First-principles data

r2SCAN on r2SCAN+rVV10 geometries run on a free-standing (111) film of 5 cation layers cut from polar orthorhombic (Pca21) Hf0.5Zr0.5O2, polar axis c, Hf and Zr in alternate planes, with 4 H2O taken up on each face per 45 Å² cell (remark: the same calculation in r2SCAN+rVV10 missed its lab check; includes the effect of the field from its faces' net charge) finished: energy of adsorption on the initially bare film, per H2O (negative when energetically favoured) = -1.157 eV
r2SCAN on r2SCAN+rVV10 geometries run on free-standing (001) slab of polar orthorhombic (Pca21) ZrO2 with 6 cation layers, polar axis along c, uptake of 2 HF per face per 27 Å² cell, face polarity as cut (remark: not checked against measurements; the film left that phase as it relaxed, and what it became depends on the search; rough, as the bare film leaves this phase) finished: energy of adsorption on the initially bare film, per HF (negative when energetically favoured) = -2.267 eV
LDA on r2SCAN+rVV10 geometries run on unsupported (001) nanosheet comprising 6 cationic layers of t-HfO2 (P42/nmc), hkl in the 3.6 × 3.6 × 5.2 Å cell setting, 2 H2O/25 Å² adsorbed on each face (remark: the same calculation in r2SCAN+rVV10 missed its lab check; the film left that phase as it relaxed, and what it became depends on the search) finished: energy of adsorption on the initially bare film, per H2O (negative when energetically favoured) = -2.010 eV